First-principles data

Crystal & Symmetry & System & Functional & Remark & Result \\
\hline
an extra Be atom in amorphous InGaZnO4 & - & charge +2, Fermi level at mid-gap, mean over cells' lowest sites & DD-PBE0 on r2SCAN geometries & not checked against measurements; a learned potential made the glass & solution energy (atomic Be reference) -9.43 eV \\
underdense amorphous InGaZnO₄ of density 4.75 g/cm³ & - & Zn atom (bonded to 4 O; 3.13 Å from the defect) at an O vacancy (charge +2; the missing O was bonded to 2 In and 1 Ga; nearest metals Ga at 1.7 Å, In at 2.5 Å, In at 2.7 Å, Zn at 3.1 Å and In at 3.4 Å) & DFT (r2SCAN) & such values missed their lab check; a learned potential made the glass & nuclear quadrupole coupling constant C_Q of ⁶⁷Zn 22.3 MHz; asymmetry ηQ of the quadrupole coupling tensor 0.41 \\
initially clean NiAl(110) after adsorption of 8.7 O atoms per nm² & - & simulation cell with a 0.92 nm² cross-section parallel to the surface & r2SCAN+rVV10 & a rebuilt layer, which a real surface needn't reach; from a provisional projection; r2SCAN+rVV10's magnetism here may be an artefact & mean O-Al ICOHP for added O bonded to 3 Al -5.29 eV; ⟨ICOBI⟩(O–Al), added O, CN_Al = 3 0.50 \\
amorphous Al2O3 with 7.2 OH per nm² & - & reaction Mo(CO)6 → Mo(CO)5* + CO at a full inhibitor layer of butylamine (bound by BuNH2 + OH* → C4H10N* + H2O; 3.6 per nm²), less one molecule per cell,, 1.11 nm² cell, gas at 10 Pa & transition-state theory on optB88-vdW//r2SCAN+rVV10 & not checked against measurements; one patch of a glass that a learned potential made; the separated products may be too high; the slab has a lower form; with estimated vibrations & Arrhenius-form activation energy for release of the gaseous product from the surface at 250 °C 0.36 eV; log10 k_des (k_des in s⁻¹) for the gaseous product at 250 °C 12.2 \\
4H-SiC & P6₃mc & Feᵢ center, 4H polytype, charge -1, spin 1/2, about C1 symmetry, nucleus: C with 4 Si at 1.80 to 2.03 Å and 1 Fe at 1.98 Å, 1.98 Å from the atom with the most spin & DD-PBE0 on HSE06 geometries & - & isotropic ¹³C hyperfine coupling constant -3.60 MHz; axial component b of the carbon-13 hyperfine tensor (A∥ = a + 2b) 4.88 MHz; ∫(ρ↑ − ρ↓) dV over the atom's Voronoi cell 0.056 electrons \\
COH adsorbed on Si-terminated C49-TiSi2(021) (axes a < c < b) & - & - & RPBE//rev-vdW-DF2 & the same calculation in rev-vdW-DF2 missed its lab check & formation energy w.r.t. CH₄(g) + H₂O(g) + H₂(g) 2.47 eV \\
gas-phase oxidative addition RhCp(CO) + CH3OH → RhH(CH3O)Cp(CO) & - & - & transition-state theory with Eckart tunneling on r2SCAN-D4//ωB97X-D3(BJ) & the same calculation in ωB97M-V missed its lab check on rates; may be far slower at low pressure & decadic logarithm of the reaction rate constant in cm³ per molecule per second at 100 °C in the high-pressure limit -11.7; decadic logarithm of the reaction rate constant in cm³ per molecule per second at 200 °C in the high-pressure limit -12.4; decadic logarithm of the reaction rate constant in cm³ per molecule per second at 300 °C in the high-pressure limit -12.8; decadic logarithm of the reaction rate constant in cm³ per molecule per second at 400 °C in the high-pressure limit -13.0 \\
CHCHCC adsorbed on the Al/Ir termination of IrAl(110) & - & - & rev-vdW-DF2 & this method missed its lab check & formation energy referenced to gas-phase CH₄ and H₂ 5.45 eV \\
2H-AlN & - & V_N center, total spin moment of 1 μB in the 0 charge state and 0 μB in the -1 charge state & DD-r2SCAN & the spin is unsure; a lower electronic state was found; such values missed their lab check & E_rel (q = 0, from the q = -1 geometry) 0.88 eV; HR factor, q = 0, starting at the q = -1 geometry 15; ħΩ (charge 0, 0/-1 configuration coordinate) 50 meV; E_rel (q = -1, from the q = 0 geometry) 0.86 eV; HR factor, q = -1, starting at the q = 0 geometry 15; ħΩ (charge -1, 0/-1 configuration coordinate) 52 meV \\
O vacancy with added H near the amorphous HfO₂/amorphous In₃GaZn₂O₈ interface & - & distance from interface 1 into the amorphous HfO₂: 5.1 Å & DFT (r2SCAN) & one site in one model; shallow levels aren't counted; the passivant doesn't stay bonded at the defect & charge state stable throughout the band gap of amorphous In₃GaZn₂O₈ 3 e \\
decomposition of the OH adsorbate to H and O adatoms on molybdenum (110) & - & - & rev-vdW-DF2 & this method missed its lab check & activation barrier relative to the adsorbed reactant 0.65 eV \\
normal Zn-O bond near the interface of a-SiO₂ on a-InGaZnO₄ & - & 0.6 Å into the amorphous SiO2 from interface 1, total charge 0, reaction: Zn-O + H2O → Zn-OH + H-O & DFT (r2SCAN) & one path at one site in one model; the bonds that change differ from those named; only H's modes are counted, with one too many at the saddle; not checked against measurements & vibrational zero-point term in the forward activation barrier for ¹H -0.066 eV; ZPE correction to the forward barrier (D) -0.046 eV; ΔZPE‡_rev (H) -0.055 eV; ΔE_ZPE,rev (D) -0.039 eV; zero-point energy correction to the reaction energy, with hydrogen -0.010 eV; ΔE_ZPE (reaction, D) -0.007 eV \\
one Au atom on free-standing monolayer 1H-WSe2 with O in place of one Se of the upper face & - & - & rev-vdW-DF2 on r2SCAN+rVV10 geometries & not checked against measurements & crossing barrier from the upper face to the lower face, with the landed adatom as initial state 4.27 eV; Eb(bottom→top) through the sheet, referenced to the landing site 4.27 eV \\
gas-phase dissociation ZnMe(nBu) → ZnMe + nBu & - & - & PBE0-D3(BJ)//ωB97X-D3(BJ) & not checked against measurements & bond strength (BDE, 0 K) 2.79 eV \\
CuAu-ordered GaAlAs2 & P-4m2 & Pb on Ga's site, an ordered alloy, with the pure elements as reservoirs & rev-vdW-DF2 with HSE06 band edges & not checked against measurements & formation energy (EF = Eg/2) 1.75 eV; thermodynamically stable charge state at EF = E_VBM + Eg/2 1 e \\
CH₂CHCH₂ adsorbed on the Co/Si termination of CoSi(100) & - & - & RPBE//rev-vdW-DF2 & the same calculation in rev-vdW-DF2 missed its lab check & formation energy referenced to gas-phase CH₄ and H₂ 2.90 eV \\
diamond cubic Si & Fd-3m & Pt on Si's site next to interstitial C, charge +1, spin 1/2, about Cs symmetry, nucleus: Si with 1 C at 1.81 Å and 3 Si at 2.34 to 2.39 Å, 1.81 Å from the atom with the most spin & hybrid DFT (HSE06) & the isotropic part lacks core polarization & ²⁹Si Fermi contact term 30.3 MHz; anisotropic ²⁹Si hyperfine constant b (A∥ = a + 2b) 0.81 MHz \\
second intermediate in the aqueous cleavage of the Si-F bond of Si(OSiH3)3-F (a cluster model of fluorinated SiO2) by water & - & 3 further explicit waters, in pure water, associative path; at this point: adduct & B3LYP-D4/C-PCM & - & internuclear distance of the scissile Si–F bond to the leaving group 1.688 angstrom \\
cubic C & Fd3̄m & Mg_C center, defect charge +1, spin magnetic moment 3 μB & PBEsol (partly with r2SCAN force constants) + T-matrix & not checked against measurements; leaves out scattering by the defect's spin or reorientation; from a small supercell, whose images affect the defect strongly & frequency of resonant phonon scattering 6.9 THz \\
monoclinic Ga₂O₃ & - & Oᵢ–Hᵢ complex, charge -1, C1 but nearly Cs symmetry, local vibrational mode: the 2nd highest of 5, a bend or wag of H across its bond to O & PBEsol at r2SCAN's lattice & - & harm. freq. 1100 cm⁻¹ \\
gas-phase dissociative electron attachment e⁻ + TiF4(NMe3) → TiF4⁻ + NMe3 & - & - & r2SCAN-D4//ωB97X-D3(BJ) & not checked against measurements & reaction threshold energy from thermochemistry at 0 K -0.19 eV \\
acid dissociation C₂HO₄⁻ ⇌ C₂O₄²⁻ + H⁺ in aqueous solution & - & ligand, in any protonation state: oxalate & DLPNO-CCSD(T)/CBS//B3LYP-D4 plus ωB97M-V/SMD solvation with no outer waters and a literature proton hydration energy & the same calculation in ωB97M-V/SMD missed its lab check; the method's mean absolute error on like measurements is 3.2 log units & acid ionization constant (pK_a) at 25 °C 10.3 \\
TiN(111), with a full layer of O in the places of the next N, after adsorbing 9.7 F per nm² & - & simulation cell with a 0.93 nm² cross-section parallel to the surface & r2SCAN+rVV10 & a rebuilt layer, which a real surface needn't reach & number of cleaved back bonds in the supercell 15 \\
a-HfO₂ with a surface OH coverage of 6.7 per nm² & - & reaction O-H* + HfCpCl3 → O-Hf(C5H5)Cl2* + HCl (HfCpCl3 = trichloro(cyclopentadienyl)hafnium) at a full inhibitor layer of bis(dimethylamino)dimethylsilane (bound by SiMe2(NMe2)2 + H* → SiC4H12N* + C2H7N; 1.7 per nm²), less one molecule per cell,, cell footprint 1.19 nm² & r2SCAN+rVV10 & not checked against measurements; one patch of a glass that a learned potential made & E(adsorbed products) − E(separated reactants) -0.83 eV \\
Co(0001) (FM state) with C on one Co site 4.0 Å deep & - & relaxed C position: off-site & rev-vdW-DF2 & this method missed its lab check on pure metals & substitutional incorporation energy of C from CH₄ gas, with 2 H₂ released and the displaced Co placed in ferromagnetic solid Co 3.47 eV \\
O-precovered Ru(0001) (0.25 ML, hcp sites, 2×2) & - & C atom (bonded to 3 H and Al) of intact adsorbed AlMe3, adsorption density 0.99 nm⁻² & r2SCAN ΔSCF on r2SCAN+rVV10 geometries & its lab check passed, but had no case like this; partly dissociated, with a bond stretched by over 18%; at best metastable, as a reacted form is lower & binding energy of the C 1s photoemission line (zero at the Fermi level, calibrated using one measured line) 283.33 eV \\
La on Zr's site in a stack of monoclinic ZrO2(010) between TiN(001) electrodes with 5.5 more O per nm² & - & 2.8 Å from the electrode's outer plane at interface 1, at a site bonded to 7 O, 9.2×10¹³ per cm² & LAK & one site in one model; includes a wider rearrangement of the stack; another form of the defect shifts it differently; only its sign was checked against measurements & change in electron barrier height, ΔΦB,n (positive = higher EWF) 0.25 eV \\
Mn segregant at the O-terminated Rh(111)/SiO₂(0001) coincidence interface (SiO₂ as α-quartz) & - & one solute atom per 0.81 nm², with SiO₂ strained -1.5% and -1.5% to fit a 13:4 surface-cell match at 13.9° rotation & RPBE & not checked against measurements; an idealized interface, with no sites tried inside the SiO2 & ΔE_seg for the most stable segregation site, bulk Rh substitutional reference (negative = attractive) -0.93 eV \\
aqueous cleavage of the Si-O bond of SiF3-OSO2OH (a cluster model of SiO2 in sulfuric acid) by water (helped by H3PO4) & - & 3 extra explicit H2O, [etchant] = 1 M, associative pathway & PBE0-D3(BJ)/SMD//B3LYP-D4 & this method missed its lab check; a lower path may exist & Δ‡G at 25 °C (greatest increase from the reactants or any preceding local minimum, counting those off the path) 35.9 kJ mol⁻¹; log10(k_Eyring/s⁻¹) per bond at 25 °C with 1 mol/L etchant 6.5 \\
alpha-GeTe & R3m & O on Te's site & r2SCAN+rVV10 & - & Q_Bader(O), q = 0 -1.25 e \\
cubic AlAs & - & Bᵢ center & DD-RSH-CAM & the guest may have taken a host atom's site & nearest-neighbour distance dNN of B (neighbour: As), charge +3 2.15 angstrom \\
O-site N dopant in amorphous InGaZnO (In/Ga/Zn = 4/2/3) & - & n-type limit (EF at the CBM), chemical potentials set by ½N₂ and ½O₂, original first shell of the O site: Zn at 1.94 Å, In at 2.12, 2.24 and 2.28 Å & HISS & a learned potential made the glass; not checked against measurements, and a related check on crystals missed; one site in one model & defect formation energy, q = +1 5.96 eV; defect formation energy, q = -1 3.60 eV \\